Task: estimate the DFT-HSE06 result for a substitutional B impurity adjacent to a substitutional P impurity (B_Ge–P_Ge) in diamond-cubic germanium.
Answer: binding energy of the complex (isolated defects minus complex) for Fermi energy at the valence band edge 0.20 eV, binding energy of the complex (isolated defects minus complex) for Fermi energy at mid-gap 0.20 eV, binding energy of the complex (isolated defects minus complex) for Fermi energy at the conduction band edge 0.20 eV and binding energy of the complex (isolated defects minus complex) for neutral defects 0.95 eV

Q: What does DFT-r2SCAN give for Ga-site Si adjacent to a F interstitial (Si_Ga–F_i) in wurtzite gallium nitride (P63mc, hexagonal) (remark: F_i can rearrange into a lower defect)?
A: The binding energy of the complex (isolated defects minus complex) for (Si_Ga-F_i)^0 formed from Si_Ga^+ + F_i^- is 0.44 eV.